Calculated properties

cubic Pt in Fm-3m, #225, He interstitial at the (111) intrinsic stacking fault; RPBE on r2SCAN geometries (remark: not checked against measurements; may be too low, as whole planes slid); segregation energy (on the lowest site in the fault, negative if bound) -0.948 eV
isolated Mg atom on defective free-standing ML 1T-SnS₂ (one V_S, upper S sublayer); r2SCAN+rVV10 (remark: this method missed its lab check; a lower state that displaces an atom of the sheet isn't counted); binding energy (at its deepest site, against the free atom, positive if bound) 3.95 eV; energy relative to bulk Mg (at its deepest site) -2.14 eV; energy relative to an adatom on the pristine sheet (at its deepest site) -1.61 eV
a free-standing (111) film of 5 cation layers cut from non-polar orthorhombic (Pbcn) HfO2, indexed on a 4.9 × 5.7 × 5.2 Å cell, in-plane lattice relaxed, with areas as cut, bare; LDA on r2SCAN+rVV10 geometries (remark: not checked against measurements); energy of the crystal that it was cut from relative to the bulk monoclinic (P21/c) phase 184.9 meV per cation
first transition state in the aqueous oxidation of the Ge-Si bond of Ge(SiH3)(OH)2-SiH3 (a cluster model of SiGe) by H2O2 with HF, 3 further explicit waters, etchant at 1 mol/L, its parts already together, multistep oxidation; at this point: Ge-F forms and 2 H transfers; B3LYP-D4/C-PCM; Ge-Si distance (bond to the leaving group) 2.394 Å; magnitude of the imaginary frequency 682 cm-1; Ge-F distance (forming bond) 2.376 Å; angle between the forming bond and the bond to the leaving group 78 degrees
cubic Si in Fd-3m, #227, substitutional Bi solute on the Si site at a coherent (111) twin boundary, charge 0, with its carrier, as in a heavily doped crystal; r2SCAN (VASP); Bader charge of Bi (on the site nearest the fault plane) -0.2 e; shortest Bi-Si distance (on the site nearest the fault plane) 2.627 Å; displacement of Bi off its site (on the site nearest the fault plane) 0.00 Å; Bader charge of Bi (far from the fault) -0.2 e; shortest Bi-Si distance (far from the fault) 2.628 Å; displacement of Bi off its site (far from the fault) 0.00 Å
near-surface diffusion of N away from the bulk in Al/Sc-terminated Al₃Sc(111), the most weakly bound atom of an adsorbed layer of 4.6 N atoms/nm² (4 per cell), with the others left on the surface, from its most stable site 2.15 to 4.3 Å deep to that up to 2.15 Å deep; rev-vdW-DF2 (remark: not checked against measurements); overall barrier (without zero-point energy) 1.05 eV; zero-point correction to the barrier -0.02 eV; rate prefactor (300 °C) 7.6e+12 s⁻¹
theta-Al₂O₃, interstitial fluorine (Fᵢ), in the lowest form on its migration path; hybrid DFT (HSE06) (remark: not checked against measurements); relaxation volume (charge -1, Fermi level at the valence band top) 9.8 Å³; relaxation volume (charge -1, Fermi level at the conduction band bottom) 2.5 Å³
free-standing fluorite (Fm-3m) CeO₂(110) slab with 8 cation layers, with 1 NH3 taken up on each face per 42 Å² cell; r2SCAN+rVV10 (remark: not checked against measurements); change from the bulk in the spacing between cation layers 1 and 2 (counted from the surface, mean of both faces) -11.7 %; change from the bulk in the spacing between cation layers 2 and 3 (counted from the surface, mean of both faces) 6.0 %; change from the bulk in the spacing between cation layers 3 and 4 (counted from the surface, mean of both faces) -2.8 %; change from the bulk in the spacing between cation layers 4 and 5 (counted from the surface, mean of both faces) 2.2 %
amorphous InGaZnO₄ cooled from the melt at 270 K/ps, In atom (bonded to 5 O; 2.53 Å from the defect) at interstitial H (charge +1; as a hydroxyl; nearest metals Zn at 2.3 Å, In at 2.5 Å, Zn at 2.8 Å, In at 2.9 Å and Zn at 3.1 Å); HSE06 on r2SCAN geometries (remark: such values missed their lab check, which had only other elements; a learned potential made the glass); quadrupole coupling C_Q of ¹¹⁵In 167 MHz
aqueous species Ru(CH₃N₅)(OH)₂(H₂O)₃⁺, octahedral, doublet, ligand bound by 1 ring N, protonated at ring N; ligand, in any protonation state: 5-aminotetrazolate; ωB97M-V/SMD//B3LYP-D4 with no outer waters; Wiberg bond order from Ru to the ligand's ring N 0.45; lowest Wiberg bond order from Ru to hydroxide 0.64; highest Wiberg bond order from Ru to hydroxide 0.70; lowest Wiberg bond order from Ru to water 0.25; highest Wiberg bond order from Ru to water 0.26
8-formula-unit anatase TiO₂ cell containing 1 substitutional Mg_Ti and 2 interstitial H_i, lowest arrangement found, stress-free, space group P1; r2SCAN+rVV10 (remark: not checked against measurements); mean bond length of Ti 1.943 Å; effective coordination number of Ti 5.8; mean bond length of Mg 2.036 Å; effective coordination number of Mg 6; mean bond length of H 0.987 Å; effective coordination number of H 1
atomic H adsorbate on the CoSi₂ (110) facet terminated by both Co and Si, 1.2 H atoms/nm², most stable site; BEEF-vdW on rescaled rev-vdW-DF2 geometries (remark: the same calculation in rev-vdW-DF2 missed its lab check on pure metals); adsorption energy (H taken from gaseous ½ H2, negative if exothermic) -0.10 eV